First-principles data

compound, system, theory, remark, result
anatase TiO2 with 1 La for Ti and 1 Cl for O in 16 formula units, "lowest arrangement found, stress-free, space group P1", r2SCAN+rVV10, not checked against measurements, effective coordination number of Ti 5.3; largest displacement of Ti from its ideal site 0.83 Å; largest displacement of O from its ideal site 0.82 Å; largest displacement of Cl from its ideal site 0.52 Å
perovskite superlattice with CaTiO₃ and CaHfO₃ layered parallel to the (001) plane, "1 and 1 cation planes in turn, stress-free, space group P21", r2SCAN+rVV10, not checked against measurements, effective coordination number of Ti 5.6; largest displacement of Ti from its ideal site 0.12 Å; mean bond length of Hf 2.064 Å; shortest bond of Hf 2.051 Å; effective coordination number of Hf 6; largest displacement of Hf from its ideal site 0.01 Å